Task: estimate the r2SCAN meta-GGA result for Zn2Ti3O8 (#212).
Answer: phonon frequency ω of the mode with the highest Raman intensity 738 cm⁻¹, percent area of the most intense Raman band 24, Raman scattering efficiency of the most intense mode 370 ×10⁻⁹ per cm per sr, Raman efficiency summed over all modes 1500 ×10⁻⁹ per cm per sr and average electronic contribution to the dielectric constant 4.94

Q: What does r2SCAN+rVV10 and r2SCAN give for MgBeTe2 (Pmn21)?
A: The phonon frequency ω of the mode with the highest Raman intensity is 121 cm⁻¹, the percent area of the most intense Raman band is 39, the Raman scattering efficiency of the most intense mode is 250 ×10⁻⁹ per cm per sr, the Raman efficiency summed over all modes is 650 ×10⁻⁹ per cm per sr and the average electronic contribution to the dielectric constant is 5.95.